DFT results

Na4MgTe2Cl2 [I4/mmm], -1.5% uniaxial strain along [110] by DFT-PBE → lattice parameter a 5.854 angstrom, lattice parameter c 13.80 angstrom, ρ 3.108 g/cm3, mean distance to the closest neighbouring atom 2.791 angstrom, shortest bond length from Cl to its first coordination sphere 2.600 angstrom, maximum first-shell bond length around chlorine 2.968 angstrom
SrCaGaTaO6 [I-4], +2.4% biaxial strain in the (001) plane by MACE-MPA-0 (machine-learned potential) → strain energy Es 9.481 meV atom⁻¹, average of the two in-plane principal stresses (tension taken as positive) 4.917 GPa
TaHfC2 [P2/m] by PBE+rVV10L → D(E) averaged from about 0.4 eV below to about 0.4 eV above EF 0.258 states/eV per atom
ZnEuS2 [R-3m] by DFT-PBE (remark: doubtful) → D(E) averaged from about 0.2 eV below to about 0.2 eV above EF 0.336 states/eV per atom, near-EF spin polarization 95.05 %
CuCo2Ru [Cm], +3% biaxial strain in the (100) plane, other dimensions held by DFT (LDA) → D(E) averaged from about 0.2 eV below to about 0.2 eV above EF 1.463 states/eV per atom, ⟨vF⟩ 2.062 10⁵ m/s, near-EF spin polarization -29.27 %, highest spin magnetic moment among all atomic sites 1.573 μB
Zr2SSeTe2 [P3m1] by rev-vdW-DF2 → D(E) averaged from about 0.2 eV below to about 0.2 eV above EF 0.221 states/eV per atom
AlGaIn2O6 [R3] by DFT (LDA) → E_f -2.3 eV per atom
MnZrP [Pnma] by DFT-PBE → E_f -1.1 eV per atom
AlInSc2O6 [P-6m2] by DFT-PBEsol → E_f -2.9 eV per atom
LiLaVAs2 [Pmmm], +2.4% biaxial strain in the (100) plane by PET-OMat-S (machine-learned potential) → strain energy Es 7.838 meV atom⁻¹, average of the two in-plane principal stresses (tension taken as positive) 2.558 GPa
PdCo4Fe5 [P4/m] by DFT-PBEsol → volume per atom 11 Å^3/atom
IrMn4Li7O12 [C2] by DFT (r2SCAN) → volume per atom 9 Å^3/atom